First-principles data

GFN1-xTB (tight binding) gives hexagonal-diamond Ge a C44 of 27.45 GPa, a Poisson's ratio from the Hill-averaged bulk and shear moduli of 0.300, an empirically estimated Vickers hardness of 4.884 GPa, a speed of sound (longitudinal, polycrystalline) of 4.778 km s⁻¹, a speed of sound (shear waves, polycrystal) of 2.555 km s⁻¹ and an elastic Debye temperature θD of 293.2 K. In experiments on Ge (Fd-3m), the longitudinal speed of sound is 5400 m/s (low frequency), the transverse speed of sound is 3.18 km/s (298 K, quasi-isotropic) and the Debye temperature is 374 K (pure). In experiments on Ge (diamond cubic, Fd-3m), the Poisson's ratio is 0.278 (125 to 375 K). In experiments on Ge (diamond, Fd-3m), the Knoop hardness is 800 kgf/mm², or 7.85 GPa (298 K). DFT (PBEsol) predicts that rhombohedral Al2PAs (R3m) (+1% biaxial strain in the (0001) plane) has a static k value of 11.1. DFT (PBE) gives orthorhombic Ti2PdAu (Pmm2) (+1.5% uniaxial strain along [001]) a N(E) within ~0.2 eV of EF of 1.121 states/eV per atom, an average vF of 2.657 10⁵ m/s, a strain energy of 1.901 meV per atom and a longitudinal stress in uniaxial tension (+) or compression (−) of 2.470 GPa. DFT (PBE) gives BaPbHf2O6 (Pmm2) (+2.4% uniaxial strain along [001]) a strain energy of 4.642 meV per atom and a longitudinal stress in uniaxial tension (+) or compression (−) of 3.808 GPa. DFT (PBE) gives wurtzite AlN (P6_3mc) a static k value of 8.7. In experiments on AlN (P63mc), the static permittivity is 8.5 (2H). HSE06@PBE gives CuAu-I GaAlAs2 a calculated VBM–CBM gap of 1.85 eV. DFT (PBEsol) gives orthorhombic TaNbRu2Co2 (Imm2) (-1.5% uniaxial strain along [010], other dimensions held) a N(E) within ~0.2 eV of EF of 1.321 states/eV per atom, a strain energy of 4.475 meV per atom and a longitudinal stress in uniaxial tension (+) or compression (−) of -6.851 GPa. revPBE gives tetragonal Mg2PdZn (P4/mmm) (+0.5% uniaxial strain along [001]) (remark: doubtful) an average vF of 9.664 10⁵ m/s. DFT (PBEsol) gives GaSb-I (remark: doubtful: the gap is so narrow that the bands may be crossed or inverted) a calculated VBM–CBM gap of 0.02 eV. As measured, GaSb (F-43m) has a band gap of 0.7 eV (cubic, 300 K). PET-MAD-S 1.6 (machine-learned potential) predicts that monoclinic Hg2Al3InSe8 (C2) has a ΔEf of -0.77 eV atom⁻¹. HSE06 hybrid DFT predicts that 2H-GaAs has a calculated smallest direct gap of 1.170 eV. Measurements on GaAs (cubic, F-43m) find a band gap of 1.42 eV (direct). PBE+U predicts that orthorhombic Gd2Ni17Si9 (Fmmm) has a ΔEf of -0.59 eV atom⁻¹.